Simulation summary

DFT-HSE06 run on wurtzite AlN, Li_{Al}-Zn_{Al} associate, charge -1, spin 1, about Cs symmetry, nucleus: N with 3 Al at 1.83 to 1.85 Å and 1 Li at 1.93 Å, 3.41 Å from the atom with the most spin, mean of 2 alike finished: a_iso(¹⁴N) = 2.10 MHz, axial part b of the ¹⁴N hyperfine interaction (A∥ = a_iso + 2b) = 1.10 MHz, ¹⁴N quadrupole coupling constant e²qQ/h = -0.53 MHz, electric field gradient asymmetry parameter = 0.32, site spin magnetisation (Voronoi-cell integration) = 0.052 electrons, atomic s spin population ρs (PAW sphere) = 0.002 electrons
PBEsol on r2SCAN geometries run on interstitially incorporated Rh in amorphous LaAlO3, charge +1, mean over cells (remark: not checked against measurements; a learned potential made the glass) finished: effective migration barrier over 10 Å, measured from the lowest site = 2.61 eV
DFT-HSE06 run on a Ga vacancy near the interface of Al2SiO5 on GaN(0001), 1.5 Å into the GaN from interface 2, the N face, (000-1), of GaN against Al2SiO5, at a site bonded to 4 N (remark: one site in one model; this method missed its lab check) finished: spacing of the (q/q−1) and (q+1/q) charge transition levels, U_eff = ε(q/q−1) − ε(q+1/q), at q = -1 = 0.60 eV
optB88-vdW//rev-vdW-DF2 run on surface reaction cyclo[CH(SiCl2)CHCHCHCH]* -> cyclo[CH(SiCl)CHCHCHCH]* + Cl* on the (131) face of C54 TiSi2, Si/Ti-terminated, in the a < b < c setting (remark: not checked against measurements) finished: reaction energy relative to isolated adsorbed species, without coadsorbate interactions = -0.50 eV